Simulation summary

IrCp(CO)2/HCOOH thermal ALD process for Ir on Ir(211), doses: 10 Pa for 2 s then 100 Pa for 10 s, with 5 s purges by a mean-field microkinetic model on r2SCAN+rVV10//rev-vdW-DF2 (worse than guessing on published processes) (remark: this model missed its lab check; every site acts as a step edge in the model; the precursor already loosens a ligand as it lands; the model has no sink for the precursor's carbon, so any that stays limits growth; self-limited growth, with solid C favoured) → net Ir loading per cycle at T = 400 °C 0.93 atoms/nm²
the gas-phase ion-pair formation e⁻ + [GaF3]2 → GaF3⁺ + GaF3⁻ + e⁻ by r2SCAN-D4//ωB97X-D3(BJ) (remark: not checked against measurements) → Eth (thermochemical, 0 K) 13.35 eV
hcp Ru(0001) under a thin melt-quenched Ta layer, layer with 26 atoms nm⁻², mean of 2 structures, cell cross-section 101 Å² by PBEsol + Boltzmann transport (remark: the same calculation in r2SCAN missed its lab check; a learned potential made the layer; so thin a layer can crystallize, which makes the result depend on the cell) → degree of diffuse electron scattering, 1 - p (0 when purely specular) 0.615, resistivity increase due to surface scattering times film thickness, per surface, for thick films 4.42 μΩ cm nm
Mo [Im3̄m], freestanding [111]-oriented nanowire, 0.6 nm in diameter,, 5-atom repeat unit, axial transport at 300 K by RPBE on rescaled r2SCAN geometries (remark: not checked against measurements) → ballistic conductance Gb 6.00 G₀, ballistic conductance per unit area 1.60 ×10¹⁵ S/m², specific ballistic conductance (G/A) divided by its bulk value 1.31, σ/σ_bulk in the constant relaxation time approximation with τ = τ_bulk 0.951